First-principles data

* reaction Rh(acac)3* → Rh(CH3C(O)CHC(CH2)O)(acac)2* + H* on Rh(111) precovered with 1.3 acac per nm², 1.57 nm² cell, acac: acetylacetonate: rev-vdW-DF2 (remark: this method missed its lab check on clean surfaces' barriers; any barrier to entering the layer is left out) energy of the transition state relative to the gas-phase reactant -1.43 eV
* reaction Cu(hfac)2* → Cu(hfac)* + hfac* on Al-terminated θ-CuAl2(001) precovered with 3.8 CH3 per nm², 1.83 nm² cell, hfac: hexafluoroacetylacetonate: optB88-vdW//rev-vdW-DF2 (remark: the same calculation in rev-vdW-DF2 missed its lab check on clean surfaces' barriers; the saddle has no imaginary mode on a rigid slab; the surface itself rearranges; the search may have missed a lower arrangement of the layer) energy of the transition state relative to the gas-phase reactant -6.04 eV
* the reaction Ru(tmm)(CO)3* → Ru(CO)3* + tmm* on Ru(0001) precovered with 3.8 NH per nm², 1.59 nm² cell, tmm: trimethylenemethane: optB88-vdW//rev-vdW-DF2 (remark: the same calculation in rev-vdW-DF2 missed its lab check on clean surfaces' barriers; the barrier may be too high, as the path starts above the reactants' lowest state; DFT didn't follow the whole path) energy of the transition state relative to the gas-phase reactant -1.84 eV
* loss of one H atom from adsorbed NH₃ to the Mo(110) surface, leaving NH₂* and H*, at a N(CH₃)₂ precoverage of 2.7 per nm², 1.12 nm² cell: RPBE//rev-vdW-DF2 (remark: any barrier to entering the layer is left out) energy of the transition state relative to the gas-phase reactant 0.32 eV